CuAg2Pd [I4/mmm]
functional: PBEsol
remark: without LO-TO splitting
highest zone-center phonon: 211 cm-1